AgAuCu4 [F-43m] / r2SCAN+SOC / volume 13.5 A^3/atom